Calculated properties

## Cr solute at the bcc Mo Σ5 (001) twist grain boundary, A = 0.99 nm² per solute
DFT-r2SCAN results
remark: this method missed its lab check
minimum segregation energy over all sites, relative to a substitutional site in bulk Mo (negative if bound): -0.43 eV

## amorphous GaZnO_x (Ga/Zn = 1/1), O atom (bonded to 2 Ga and 1 Zn; 3.57 Å from the defect) at interstitial H (charge -1; as a hydroxyl; nearest metals Zn at 2.2 Å, Zn at 2.3 Å, Ga at 2.4 Å, Ga at 2.5 Å and Zn at 2.6 Å)
LAK on r2SCAN geometries results
remark: such values missed their lab check; a learned potential made the glass; metals trap two of the electrons; includes a lasting rearrangement of the glass
C_Q (e²qQ/h) of ¹⁷O: 5.23 MHz